1. MnIr2Ni6 in P-1: r²SCAN (remark: not the ground state) total magnetic moment per atom 0.95 μB per atom
2. Ga8P3As5 in Cm, No. 8, substitutional Se impurity at the P site (site 3 of 3), 1 out of 6: LDA (remark: doubtful: it includes the strain energy of another functional's geometry) substitution energy 0.54 eV
3. RhPt2Zn(10-10) surface in R-3m, No. 166, slab thickness = 7.9 Å: HSE06 electronic density of states near the Fermi level (within about 0.2 eV) 0.420 states/eV per atom, largest on-site spin moment 1.555 μ_B
4. In2PSb(110) surface in Amm2, No. 38, slab thickness = 9.1 Å: r²SCAN surface energy per unit area 0.26 J/m^2
5. MnAl in Pm-3m, No. 221, substitutional Ge impurity at the Mn site, 1 out of 16: BEEF-vdW electronic density of states near the Fermi level (within about 0.4 eV) 0.975 states/eV per atom, degree of spin polarisation around EF -66.20 %, total spin magnetic moment of the cell 26.84 μ_B, largest on-site spin moment 2.378 μ_B
6. TiMo2NbC4 in C2/m, (010) surface, 7.7 Å film: vdW-DF3-opt2 (remark: doubtful: it includes the strain energy of another functional's geometry) surface energy per unit area 3.34 J/m^2
7. Ca2Ni4InSi3 in P-4m2, No. 115, neutral Si vacancy (4-fold site), 30-atom supercell, referenced to the pure elements: PBEsol formation energy 1.61 eV
8. Hf4Ir3Cu in Pmm2, No. 25, neutral Ir vacancy (site 1 of 3), 32-atom supercell, referenced to the pure elements: optB88-vdW (remark: doubtful: it includes the strain energy of another functional's geometry) formation energy 2.73 eV